Simulation summary

When potassium indium hydride (K2InH5) (P4/mmm) is calculated with LDA, the average volume per atom is 15.9 A^3/atom. We ran PBEsol on CdZnSeTe (P3m1) (-1.5% biaxial strain in the (0001) plane) and found that its softest optical mode frequency at q = 0 (negative if unstable) is 22.61 cm⁻¹. We ran GW (G₀W₀@r2SCAN) on rubidium iridium sulfide (RbIrS2) (R3m) and found that its calculated minimum vertical band gap is 2.253 eV. When lithium zinc phosphide (LiZnP) (F-43m) (-2% biaxial strain in the (111) plane) is calculated with PBEsol, the strain-induced change in total energy is 7.662 meV per atom and the average in-plane stress (tensile positive) is -3.746 GPa. When Hf4AsC2S (P-6m2) (on the lattice of Hf4AuC2S) is calculated with optB88-vdW, the near-Fermi-level density of states (DOS, window half-width ≈ 0.2 eV) is 0.312 states/eV per atom. When magnesium selenate (MgSeO4) (I-4) (+1.5% biaxial strain in the (001) plane) is calculated with r2SCAN+D4, the calculated minimum vertical band gap is 5.017 eV. When In5As2Sb3 (R3m) (+1.5% biaxial strain in the (11-20) plane) is calculated with r2SCAN, the out-of-plane strain normal to (11-20) is -1.015 %. When Hf3C2N (I4/mmm) is calculated with SevenNet-l3i5 (machine-learned potential), the average volume per atom is 12.3 A^3/atom. We ran DD-RSH-CAM on Y2TeSeF2 (C2/m) and found that its calculated minimum vertical band gap is 2.046 eV. We ran r2SCAN+rVV10 on ScRh2Cu (P4/mmm) and found that its heat of formation is -0.56 eV per atom. When CuInSiS4 (I-4) (+1% biaxial strain in the (001) plane) is calculated with PBEsol, the static dielectric constant ε0 is 10.1. We ran vdW-DF2 on the Co-Pt compound CoPt8 (I4/mmm) and found that its magnetization M is 0.44 Bohr magnetons per atom. When barium hexafluoronickelate(IV) (BaNiF6) (R-3m) (-1% uniaxial strain along [1-100]) is calculated with r2SCAN, the strain-induced change in total energy is 0.344 meV per atom and the stress along the uniaxial loading direction (positive for tension) is -0.846 GPa. When L10 NiPd (P4/mmm) is calculated with EAM (force field), the softest optical mode frequency at q = 0 (negative if unstable) is 167.2 cm⁻¹. When half-Heusler lithium zinc antimonide is calculated with PET-OMAD-S (machine-learned potential), the average volume per atom is 20.8 A^3/atom. When ScInSSe (R3m) is calculated with PBEsol, the elastic stiffness constant C44 is 19.30 GPa, the isotropic Poisson ratio (VRH) is 0.265, the longitudinal wave velocity of the polycrystalline aggregate is 3.992 km s⁻¹, the vt (polycrystal) is 2.259 km s⁻¹ and the Debye temperature (elastic) is 263.2 K. When RbK3Na4S4 (I4mm) is calculated with r2SCAN (remark: without LO-TO splitting), the highest phonon wavenumber at q = 0 (without LO–TO splitting) is 244 cm⁻¹. We ran HSE06 on gold bismuth tungsten oxide (AuBiW2O8) (P-1) and found that its electron band mass is 1.12 m_e. When the Zr-Sc-Ru-Rh compound Zr3Sc3Ru2Rh4 (I4/mmm) is calculated with PBEsol, the softest optical mode frequency at q = 0 (negative if unstable) is 89.37 cm⁻¹. We ran RPA@r2SCAN on the Sc-Ni-Cu compound ScNi4Cu (F-43m) and found that its heat of formation is -0.30 eV per atom. When the Ta-Mo-Ga compound Ta2MoGa (P4/mmm) is calculated with r2SCAN (remark: doubtful), the mean carrier speed at the Fermi energy is 3.905 10⁵ m/s. When titanium palladium silicide (TiPdSi) (P-6m2) is calculated with PBEsol, the Debye temperature (elastic) is 441.3 K. We ran PBEsol on Al5P4As (I-4m2) and found that its directionally averaged hole effective mass (harmonic mean) is 0.343 m_e, its shear modulus (VRH average) is 44.44 GPa, its E_VRH is 113.3 GPa, its elastic stiffness constant C11 is 152.3 GPa and its elastic stiffness constant C12 is 35.82 GPa. We ran HSE06 on Ca4Mg2Te5S (C2/m) and found that its heat of formation is -1.59 eV per atom. When Al3BAs2P2 (Fmm2) is calculated with HISS, the electron band mass is 0.32 m_e. We ran PBEsol on sodium rhodium telluride (NaRhTe2) (R-3m) (remark: doubtful) and found that its static dielectric constant ε0 is 25.7. When Zr4InO2S (P-6m2) is calculated with SevenNet-0 (machine-learned potential), the softest optical mode frequency at q = 0 (negative if unstable) is 49.52 cm⁻¹. We ran rVV10 on tungsten hafnium molybdenum sulfide (WHfMo2S8) (P-6m2) and found that its heat of formation is -1.02 eV per atom. When the Zr-V-Mn compound Zr2VMn (R-3m) is calculated with PBEsol, the heat of formation is 0.09 eV per atom. When Ba3Pd3Zn3AlSi2 (Cm) is calculated with PBEsol, the heat of formation is -0.50 eV per atom. We ran r2SCAN+SOC on CsRbThBaS4 (P2/m) and found that its average volume per atom is 33.2 A^3/atom. We ran optB88-vdW on Cu2SiSe3 (Imm2) and found that its heat of formation is -0.25 eV per atom.